Cu [Fm-3m, cubic], cleavage fracture on a (111) plane decorated with In_Cu substitutional defects, In coverage of the plane 18.09 atoms nm⁻² or 1 per primitive 1×1 cell, no net cell charge, cleavage through a 2.06 Å interlayer gap; r2SCAN; traction (at a rigid opening of 2.2 Å): 1.99 GPa
CoAl [Pm-3m, cubic], mode I cleavage on (211), separated between two adjacent mixed Co–Al layers, originally 1.15 Å apart; r2SCAN (remark: alternating moments, which are left out, would lower it); traction (at a rigid opening of 1.4 Å): 22.3 GPa; traction (at a rigid opening of 1.9 Å): 12.3 GPa; traction (at a rigid opening of 2.6 Å): 5.08 GPa; traction (at a rigid opening of 3.6 Å): 1.51 GPa